{"formula": "Ti₅Si₄", "sg": "#92", "case": "(110) facet", "xc": "the study of adsorption in BEEF-vdW (on RPBE's structures)", "BEEF-vdW ensemble uncertainty in the O adsorption energy [eV]": 0.31}
{"formula": "Mn₄FeSi₃", "sg": "#162", "case": "(0001) facet", "xc": "the study of adsorption in BEEF-vdW (on RPBE's structures)", "BEEF-vdW ensemble uncertainty in the O adsorption energy [eV]": 0.25}
{"formula": "hexagonal ditantalum nitride", "sg": "#162", "case": "(112̄1) facet", "xc": "the study of adsorption in BEEF-vdW (on RPBE's structures)", "BEEF-vdW ensemble uncertainty in the O adsorption energy [eV]": 0.29}
{"formula": "Mn₂Fe₃Al₄", "sg": "#12", "case": "(1001̄) facet, slab: large", "xc": "the study of adsorption in BEEF-vdW (on RPBE's structures)", "BEEF-vdW ensemble uncertainty in the O adsorption energy [eV]": 0.22, "σ(E_ads) of OOH from the BEEF-vdW ensemble [eV]": 0.37, "BEEF-vdW error estimate for the adsorption energy of O relative to that of OOH [eV]": 0.27}
{"formula": "1T-RhTe2", "sg": "P-3m1", "case": "(0001) surface", "xc": "the study of adsorption in BEEF-vdW (on RPBE's structures)", "BEEF-vdW ensemble uncertainty in the O adsorption energy [eV]": 0.25, "σ(E_ads) of OOH from the BEEF-vdW ensemble [eV]": 0.23, "BEEF-vdW error estimate for the adsorption energy of O relative to that of OOH [eV]": 0.18}
{"formula": "CaPd4Si2", "sg": "P42/mnm", "case": "(211) surface, slab: large", "xc": "the study of adsorption in BEEF-vdW (on RPBE's structures)", "BEEF-vdW ensemble uncertainty in the O adsorption energy [eV]": 0.30}
{"formula": "Hf2Sb2H", "sg": "P-4m2", "case": "(001) surface, slab: large", "xc": "the study of adsorption in BEEF-vdW (on RPBE's structures)", "BEEF-vdW ensemble uncertainty in the O adsorption energy [eV]": 0.67}
{"formula": "Ta₂Cr₂C₃", "sg": "#12", "case": "(311̄) facet", "xc": "the study of adsorption in BEEF-vdW (on RPBE's structures)", "BEEF-vdW ensemble uncertainty in the O adsorption energy [eV]": 0.35}
{"formula": "NiIr₂", "sg": "#71", "case": "(110) facet", "xc": "the study of adsorption in BEEF-vdW (on RPBE's structures)", "BEEF-vdW ensemble uncertainty in the O adsorption energy [eV]": 0.15, "σ(E_ads) of CO from the BEEF-vdW ensemble [eV]": 0.14, "BEEF-vdW error estimate for the adsorption energy of O relative to that of CO [eV]": 0.22}
{"formula": "Fe₆Si₂B", "sg": "#189", "case": "(112̄1) facet", "xc": "the study of adsorption in BEEF-vdW (on RPBE's structures)", "BEEF-vdW ensemble uncertainty in the O adsorption energy [eV]": 0.23}
{"formula": "tantalum trialuminide", "sg": "#221", "case": "(111) facet, slab: large", "xc": "the study of adsorption in BEEF-vdW (on RPBE's structures)", "BEEF-vdW ensemble uncertainty in the O adsorption energy [eV]": 0.34}